First-principles data

When HfNb2C2Si (P3m1) is calculated with MACE-MPA-0 (machine-learned potential), the mean atomic volume is 14 A^3/atom. When ordered Ga0.75Al0.25Sb (P-4m2) is calculated with PET-MAD-S 1.6 (machine-learned potential), the c44 is 35.98 GPa, the Hill-averaged Poisson ratio is 0.265, the empirically predicted hardness HV is 4.157 GPa, the polycrystalline longitudinal elastic wave velocity vl is 4.082 km/s, the S-wave velocity of the polycrystalline material is 2.309 km/s and the Debye temperature ΘD from the average sound velocity is 248.6 K. We ran DFT-PBEsol on Ge2IrPt (Pmc2_1) (-2.4% biaxial strain in the (010) plane) and found that its density of states within about 0.2 eV of the Fermi energy is 0.160 states/eV per atom. When ordered Hf0.5Ti0.5O2 (P4/mmm) (on the lattice of HfZrO4) is calculated with DFT-PBEsol (remark: doubtful), the average electronic part of the relative permittivity is 8.001 and the long-wavelength refractive index n∞ averaged over polarisation directions is 2.829. As measured, Hf0.5Ti0.5O2 (orthorhombic, Pbcn) has a refractive index of 2.2 (film, at 550 nm, annealed, XPS Hf:Ti 0.38:0.62).